- tetragonal CuFeSb (P4/nmm): r²SCAN vibrational free energy F_vib at T = 50 K 27 meV/atom, vibrational free energy F_vib at T = 100 K 22 meV/atom, vibrational free energy F_vib at T = 200 K 2 meV/atom, vibrational free energy F_vib at T = 298 K -31 meV/atom, vibrational free energy F_vib at T = 600 K -173 meV/atom, vibrational free energy F_vib at T = 1000 K -421 meV/atom
- hexagonal RuHfP (P-62m): r²SCAN vibrational free energy F_vib at T = 50 K 37 meV/atom, vibrational free energy F_vib at T = 100 K 34 meV/atom, vibrational free energy F_vib at T = 200 K 17 meV/atom, vibrational free energy F_vib at T = 298 K -10 meV/atom, vibrational free energy F_vib at T = 600 K -135 meV/atom, vibrational free energy F_vib at T = 1000 K -358 meV/atom
- monoclinic ZrHf2Ca3N6 (C2/m): r²SCAN vibrational free energy F_vib at T = 50 K 62 meV/atom, vibrational free energy F_vib at T = 100 K 61 meV/atom, vibrational free energy F_vib at T = 200 K 52 meV/atom, vibrational free energy F_vib at T = 298 K 36 meV/atom, vibrational free energy F_vib at T = 600 K -51 meV/atom, vibrational free energy F_vib at T = 1000 K -222 meV/atom
- rhombohedral RuNiBa2O6 (R-3m): r2SCAN+U vibrational free energy F_vib at T = 50 K 53 meV/atom, vibrational free energy F_vib at T = 100 K 50 meV/atom, vibrational free energy F_vib at T = 200 K 38 meV/atom, vibrational free energy F_vib at T = 298 K 16 meV/atom, vibrational free energy F_vib at T = 600 K -88 meV/atom, vibrational free energy F_vib at T = 1000 K -283 meV/atom
- tetragonal SnBe2SiAs4 (I-4): r²SCAN vibrational free energy F_vib at T = 50 K 49 meV/atom, vibrational free energy F_vib at T = 100 K 47 meV/atom, vibrational free energy F_vib at T = 200 K 34 meV/atom, vibrational free energy F_vib at T = 298 K 11 meV/atom, vibrational free energy F_vib at T = 600 K -96 meV/atom, vibrational free energy F_vib at T = 1000 K -296 meV/atom
- orthorhombic Ca3B2N4 (Pnnm): r²SCAN vibrational free energy F_vib at T = 50 K 86 meV/atom, vibrational free energy F_vib at T = 100 K 85 meV/atom, vibrational free energy F_vib at T = 200 K 76 meV/atom, vibrational free energy F_vib at T = 298 K 59 meV/atom, vibrational free energy F_vib at T = 600 K -25 meV/atom, vibrational free energy F_vib at T = 1000 K -188 meV/atom
- trigonal PtPdBaO6 (P312): r²SCAN vibrational free energy F_vib at T = 50 K 65 meV/atom, vibrational free energy F_vib at T = 100 K 62 meV/atom, vibrational free energy F_vib at T = 200 K 51 meV/atom, vibrational free energy F_vib at T = 298 K 32 meV/atom, vibrational free energy F_vib at T = 600 K -61 meV/atom, vibrational free energy F_vib at T = 1000 K -240 meV/atom
- rhombohedral cesium dodecachloro-closo-dodecaborate (R-3): r²SCAN vibrational free energy F_vib at T = 50 K 79 meV/atom, vibrational free energy F_vib at T = 100 K 76 meV/atom, vibrational free energy F_vib at T = 200 K 61 meV/atom, vibrational free energy F_vib at T = 298 K 40 meV/atom, vibrational free energy F_vib at T = 600 K -58 meV/atom, vibrational free energy F_vib at T = 1000 K -241 meV/atom
- trigonal Ag2GeTeO6 (P-31c): r²SCAN vibrational free energy F_vib at T = 50 K 64 meV/atom, vibrational free energy F_vib at T = 100 K 61 meV/atom, vibrational free energy F_vib at T = 200 K 48 meV/atom, vibrational free energy F_vib at T = 298 K 28 meV/atom, vibrational free energy F_vib at T = 600 K -69 meV/atom, vibrational free energy F_vib at T = 1000 K -253 meV/atom
- alpha-gallium monotelluride: r2SCAN+rVV10 vibrational free energy F_vib at T = 50 K 24 meV/atom, vibrational free energy F_vib at T = 100 K 18 meV/atom, vibrational free energy F_vib at T = 200 K -8 meV/atom, vibrational free energy F_vib at T = 298 K -45 meV/atom, vibrational free energy F_vib at T = 600 K -201 meV/atom, vibrational free energy F_vib at T = 1000 K -468 meV/atom
- tetragonal Cu2YGe2 (I4/mmm): r²SCAN vibrational free energy F_vib at T = 50 K 29 meV/atom, vibrational free energy F_vib at T = 100 K 25 meV/atom, vibrational free energy F_vib at T = 200 K 5 meV/atom, vibrational free energy F_vib at T = 298 K -26 meV/atom, vibrational free energy F_vib at T = 600 K -164 meV/atom, vibrational free energy F_vib at T = 1000 K -407 meV/atom
- monoclinic nickel phosphorus triselenide (C2/m): r2SCAN+rVV10 vibrational free energy F_vib at T = 50 K 35 meV/atom, vibrational free energy F_vib at T = 100 K 32 meV/atom, vibrational free energy F_vib at T = 200 K 13 meV/atom, vibrational free energy F_vib at T = 298 K -16 meV/atom, vibrational free energy F_vib at T = 600 K -146 meV/atom, vibrational free energy F_vib at T = 1000 K -377 meV/atom
- cubic Bi12GeO20 (I23): r²SCAN vibrational free energy F_vib at T = 50 K 50 meV/atom, vibrational free energy F_vib at T = 100 K 46 meV/atom, vibrational free energy F_vib at T = 200 K 29 meV/atom, vibrational free energy F_vib at T = 298 K 4 meV/atom, vibrational free energy F_vib at T = 600 K -112 meV/atom, vibrational free energy F_vib at T = 1000 K -323 meV/atom
- monoclinic Cr3RbS5 (C2/m): r²SCAN vibrational free energy F_vib at T = 50 K 43 meV/atom, vibrational free energy F_vib at T = 100 K 40 meV/atom, vibrational free energy F_vib at T = 200 K 27 meV/atom, vibrational free energy F_vib at T = 298 K 4 meV/atom, vibrational free energy F_vib at T = 600 K -107 meV/atom, vibrational free energy F_vib at T = 1000 K -312 meV/atom
- monoclinic V2TiSr3O9 (C2): r2SCAN+U vibrational free energy F_vib at T = 50 K 61 meV/atom, vibrational free energy F_vib at T = 100 K 59 meV/atom, vibrational free energy F_vib at T = 200 K 50 meV/atom, vibrational free energy F_vib at T = 298 K 32 meV/atom, vibrational free energy F_vib at T = 600 K -59 meV/atom, vibrational free energy F_vib at T = 1000 K -236 meV/atom
- Rh2S3 (R-3c): r²SCAN vibrational free energy F_vib at T = 50 K 51 meV/atom, vibrational free energy F_vib at T = 100 K 49 meV/atom, vibrational free energy F_vib at T = 200 K 39 meV/atom, vibrational free energy F_vib at T = 298 K 21 meV/atom, vibrational free energy F_vib at T = 600 K -76 meV/atom, vibrational free energy F_vib at T = 1000 K -262 meV/atom